Calculated properties

crystal  space group  method  result
Ti9Na2O19  C2/m  r²SCAN  atomic volume 11.6 Å^3/atom
AlBa2SbAs  P21/m  r²SCAN+rVV10  interband ε2 at 0.5 eV 2.3; interband ε2 at 0.75 eV 4.4; interband ε2 at 1 eV 7.4; interband ε2 at 1.25 eV 7.2; interband ε2 at 1.5 eV 4.3; interband ε2 at 2 eV 5.7
AlCoMnSi  Pmmm  r²SCAN + spin-orbit coupling  magnetization due to electron spin 0.19 T
Mg2Sc6CN  Fm-3m  r²SCAN  N(EF) 0.53 per eV per atom
Pt7Ni5  C2  r²SCAN  fractional change in magnetic moment per fractional change in volume 0.52; bulk modulus 224 GPa
CdCa2SrBr8  P2/m  r²SCAN+rVV10  Vzz at the Sr nucleus 2.22 ×10²¹ V/m²; Sr-site field-gradient asymmetry parameter 0.84; modulus of the strontium nuclear quadrupole coupling e²Qq/h 16.4 MHz; highest-frequency Sr NQR line 2.56 MHz; Vzz at the Ca nucleus -0.58 ×10²¹ V/m²; Ca-site field-gradient asymmetry parameter 0.56
Zn2Cu3La2  C2/m  r²SCAN  average atomic basin volume of lanthanum from Bader analysis 24.6 Å^3; average atomic basin volume of copper from Bader analysis 18.5 Å^3; average atomic basin volume of zinc from Bader analysis 20.2 Å^3
Nb3WP6O24  R3  r²SCAN+U  effective mass of holes in the c direction 22 m₀
GaCu6PtBa2  R-3m  r²SCAN  CIELAB lightness L* 79; color coordinate a* 0.00; CIELAB yellow-blue coordinate b* 5; CIE 1976 a,b chroma 5
NiZrSiP  P4/nmm  r²SCAN  P 3p orbital occupancy per atom 3.8; normalized first moment of the occupied P 3p projected density of states about EF -4.65 eV
Au3KS2  P-3m1  r²SCAN+rVV10  energy separation between the two highest valence bands 0.00 eV
MgNiSnO(PO4)2  Pnma  r²SCAN+U  magnitude of ms(Ni) with SOC 1.73 μ_B; net spin magnetisation including spin-orbit coupling 2.00 μB per formula unit
Zn4CrV  F-43m  r²SCAN  V 3d orbital occupancy per atom 4.1; normalized first moment of the occupied V 3d projected density of states about EF -0.94 eV; Cr 3d orbital occupancy per atom 5.2; normalized first moment of the occupied Cr 3d projected density of states about EF -1.38 eV; Zn 3d orbital occupancy per atom 10; normalized first moment of the occupied Zn 3d projected density of states about EF -7.39 eV
VAlAc2O6  C2/m  r²SCAN+U  Al 3p orbital occupancy per atom 0.6; centre of gravity of the occupied Al 3p states with respect to the top of the valence band -5.52 eV; Ac 6d orbital occupancy per atom 1.0; centre of gravity of the occupied Ac 6d states with respect to the top of the valence band -4.37 eV; Ac 5f orbital occupancy per atom 0.4; centre of gravity of the occupied Ac 5f states with respect to the top of the valence band -3.91 eV
Ag2Pt5Fe  I4/mmm  r²SCAN  PDOS(EF) of iron 3d orbitals per eV per atom of Fe 0.50; PDOS(EF) of platinum 5d orbitals per eV per atom of Pt 0.51; PDOS(EF) of silver 4d orbitals per eV per atom of Ag 0.069
CdCoCe  Cmcm  r²SCAN  Vzz at the Co nucleus -8.26 ×10²¹ V/m²; Co-site field-gradient asymmetry parameter 0.46; modulus of the cobalt nuclear quadrupole coupling e²Qq/h 83.8 MHz; highest-frequency Co NQR line 17.6 MHz; Vzz at the Cd nucleus -11.0 ×10²¹ V/m²; Cd-site field-gradient asymmetry parameter 0.05